formula & case & functional & remark & result \\
\hline
SiN adsorbate on the Al/Sc-terminated Al3Sc(111) facet & - & rev-vdW-DF2 & this method missed its lab check & formation energy (against NH3(g), SiH4(g) and H2(g)) -0.57 eV \\
PF2 adsorbed on Ir(111) & - & r²SCAN+rVV10//rev-vdW-DF2 & the same calculation in rev-vdW-DF2 missed its lab check & formation energy (against HF(g), PH3(g) and H2(g)) -3.46 eV \\
Ru(0001) with adsorbed CH3NH & - & optB88-vdW//rev-vdW-DF2 & the same calculation in rev-vdW-DF2 missed its lab check & formation energy (against CH4(g), NH3(g) and H2(g)) 0.08 eV \\
interstitial molecular O2 in low-density amorphous InGaZnO4 (ρ = 5.24 g/cm³) & void-adjacent site where it sits as triplet O2 in charge state 0, neither O bonded to a metal, EF at the CBM, relative to O2 gas & HSE06 (relaxed in HSE06) & a learned potential made the glass; not checked against measurements, and a related check on crystals missed; without dispersion; one site in one model & formation energy (charge 0) -0.02 eV \\
Rh(cod) adsorbed on Rh(211) & cod: 1,5-cyclooctadiene & RPBE//rev-vdW-DF2 & the same calculation in rev-vdW-DF2 missed its lab check & formation energy (against Rh(s), CH4(g) and H2(g)) 8.41 eV \\
SiH3 adsorbed on Si-terminated C54-TiSi2(111) precovered with 8.8 Br per nm² & 1.36 nm² cell & r²SCAN+rVV10//rev-vdW-DF2 & the same calculation in rev-vdW-DF2 missed its lab check on clean surfaces; the surface itself rearranges; an adsorbed state may be short-lived; the layer has a lower arrangement that the search missed; the search may have missed a lower arrangement of the layer; may include a further rebuilding of the surface; the layer is metastable & formation energy (against SiH4(g) and H2(g)) 0.56 eV; change in adsorption energy from the clean surface (positive if weaker) 0.99 eV \\
O-site N dopant in amorphous InGaZnO (In/Ga/Zn = 2/1/3) & O site, original bond lengths Ga–O 1.86 Å, Zn–O 1.99 and 2.07 Å, In–O 2.24 Å, EF at the CBM, referenced to ½N2 and ½O2 & HISS & a learned potential made the glass; not checked against measurements, and a related check on crystals missed; one site in one model & formation energy (charge +1) 6.49 eV; formation energy (charge -1) 3.16 eV \\
O vacancy near the interface in HfO2/SiO2/Si(001) & 2.1 Å into the amorphous SiO2 from interface 2, the first interface of SiO2 with HfO2, at a site bonded to 2 Si, Fermi level at the VBM of Si, against O2 molecules & HSE06 & one site in one model; includes a wider rearrangement of the stack; not converged with the cell's size; not checked against measurements & formation energy (charge +1) 5.68 eV \\